Computed values

- interstitial H near the monoclinic HfO2(001)/amorphous SiO2 interface, 0.2 Å inside a-SiO2 from interface 2, coordinated by 1 O (q = +2) or by 1 Hf and 1 Si (q = -1): r²SCAN (remark: one site in one model; a metastable level in HSE06; includes a wider rearrangement of the stack; its rebonding leaves an atom further out short of a bond; the H stays a proton, with its electrons on the stack's own atoms; the same calculation in HSE06 missed its lab check) transition level above valence band of monoclinic HfO2 (+1/0) 3.84 eV, transition level above valence band of monoclinic HfO2 (0/-1) 2.77 eV